1. SiH3Cl adsorbed on Si-terminated TaSi2(10-12): detailed balance with unit sticking on optB88-vdW//rev-vdW-DF2 (remark: the same calculation in rev-vdW-DF2 missed its lab check on binding energies) log10 of the desorption rate constant in s⁻¹ (200 °C) 8.4, log10 of the desorption rate constant in s⁻¹ (300 °C) 9.9, log10 of the desorption rate constant in s⁻¹ (400 °C) 10.8
2. Si(110), with one H on each top Si atom, reaction Si-H* + SiMe3(NMe2) → Si-SiMe3* + HNMe2 (SiMe3(NMe2) = (dimethylamino)trimethylsilane), 1.25 nm² cell: r²SCAN+rVV10 (remark: the saddle covers only part of the step) H-N distance at the transition state (a bond that the reaction forms) 1.02 Å, Si-Si distance at the transition state (a bond that the reaction forms) 2.67 Å, Si-H distance at the transition state (a bond that the reaction breaks) 2.86 Å, Si-N distance at the transition state (a bond that the reaction breaks) 2.24 Å, lower bound on the transition state's imaginary frequency 68 cm-1, zero-point correction to the transition-state energy (relative to the separated reactants) 0.22 eV
3. regular Si-Si bond near the SiO2/Si(001) interface, 0.2 Å into the amorphous SiO2 from interface 2, total charge 0, reaction: Si-Si + NH3 → Si-NH2 + H-Si: RPBE + transition-state theory with a kT/h prefactor (remark: one path at one site in one model; the bonds that change differ from those named; not checked against measurements) log10 of the zero-point-corrected forward rate per second (at 125 °C) -21.8, log10 of the zero-point-corrected forward rate per second (at 400 °C) -7.4, log10 of the zero-point-corrected reverse rate per second (at 125 °C) 5.0, log10 of the zero-point-corrected reverse rate per second (at 400 °C) 8.5
4. Co substituting for Ni at the (110) twin boundary in MnP-type NiSi, 2.94 solute atoms per nm²: PBEsol + Landauer transport (remark: the same calculation in r2SCAN missed its lab check on pure metals' clean boundaries; the solute hardly binds there; the solute's site lies off the boundary plane; may not be converged) specific resistance added to the clean boundary's -0.010 fΩ m², specific resistance 1.14 fΩ m², mean electron reflection probability 41.3 %, Landauer conductance per area 0.3620 ×10¹⁵ S/m²
5. decomposition of adsorbed CCHCC to adsorbed CHCC and adsorbed atomic carbon on the Ru(0001) surface: harmonic transition-state theory on rev-vdW-DF2 (remark: this method missed its lab check on barriers) log10 of the forward rate constant in s⁻¹ (200 °C) 2.1, log10 of the forward rate constant in s⁻¹ (300 °C) 4.0, log10 of the forward rate constant in s⁻¹ (400 °C) 5.4, log10 of the backward rate constant in s⁻¹ (300 °C, per site at unit coverages) 2.7
6. [MnF2(H2O)4]⁺ + F⁻ ⇌ [MnF3(H2O)3] + H2O in water: ωB97M-V/SMD//B3LYP-D4 with no outer waters (remark: this method missed its lab check; the method's mean absolute error on like measurements is 8.1 log units) log10 of the binding constant at 25 °C 17.9, standard Gibbs energy of reaction at 25 °C -102.1 kJ/mol
7. gas-phase DEA channel GaCl2(AsH3) + e⁻ → GaCl2⁻ + AsH3: r²SCAN-D4//ωB97X-D3(BJ) (remark: not checked against measurements) thermochemical threshold energy at 0 K -2.55 eV
8. otherwise clean 2×1 surface of fully strained Ge0.875Sn0.125(001) on Ge, in-plane strain −1.9%, reaction H* + H* → H2(g) (recombinative desorption) at neighbouring atoms of two dimers in one row (Ge-H and Ge-H), 2.56 nm² supercell: transition-state theory on HSE06-D3(BJ)//r²SCAN+rVV10 (remark: r2SCAN+rVV10 missed its lab check on barriers; a state with two lone dangling bonds may have a lower, spin-polarized form; one random arrangement of the alloy) log10 of the rate constant of crossing the barrier in s⁻¹ (300 °C) 1.2, log10 of the rate constant of crossing the barrier in s⁻¹ (400 °C) 3.0, log10 of the rate constant of crossing the barrier in s⁻¹ (500 °C) 4.3
9. gaseous HiPr-fmd, name: N,N'-diisopropylformamidine: r²SCAN-D4//ωB97X-D3(BJ) (remark: this method's mean absolute error is over its lab check's limit) vertical ionization energy 7.90 eV
10. initially clean bixbyite In2O3(111) with 10.1 adsorbed H atoms per nm², reaction 1/2 H2(g) → H(surface), 1.78 nm² supercell: r²SCAN+rVV10 (remark: not checked against measurements; a rebuilt layer, which a real surface needn't reach; electrons probably enter the slab's conduction band, so it's sensitive to the cell and method) mean reaction energy (from zero up to this coverage) -0.23 eV, mean reaction energy (from 6.8 per nm² up to this coverage) -0.13 eV
11. GeH(GeH3)F-H oxidation at the Ge-H bond (Ge cluster model, oxidant: AcOOH, solvent: water), microsolvated by 3 additional H2O, c(etchant) = 1 mol/L, oxidation in multiple steps: ωB97M-V/C-PCM//B3LYP-D4 (remark: this method missed its lab check; B3LYP-D4 and ωB97M-V disagree, so the saddle may be misplaced; probably too high, as this functional overestimates saddles with a long O-O bond; ωB97M-V's barriers for Ge and SiGe are far above those from measured etch rates) Gibbs energy barrier at 25 °C (largest rise from the reactants or any minimum reached first) 135.5 kJ/mol, log10 of the Eyring rate per bond in s⁻¹ (25 °C, 1 mol/L of etchant) -11.0
12. a-InGaZnO4 (low density, 5.53 g/cc), O atom (bonded to 1 In, 1 Ga and 1 Zn; to 2 In, 1 Ga and 1 Zn without the defect; 2.94 Å from the defect) at an O vacancy holding two H (charge +2; as one H on metal and a hydroxyl; the missing O was bonded to 1 In and 2 Ga; nearest metals Ga at 1.7 Å, In at 2.2 Å, Ga at 2.5 Å, Zn at 3.0 Å and Ga at 3.5 Å): r²SCAN (remark: not checked against measurements; a learned potential made the glass; without the cell's charged background, about 0.2 eV higher per unit of positive charge; with the core hole its sign may differ) initial-state O 1s binding-energy shift (relative to its element's mean in the defect-free film) 0.18 eV, initial-state O 1s binding-energy shift (relative to the same atom without the defect) -0.15 eV